Computed values

Formula; Symmetry; Theory; Remark; me* [m_0]
Ag2Br3Cl3Na4; #38; AM05; -; 0.33
Rb2LaYTe4; P2/m; TASK; doubtful; 0.64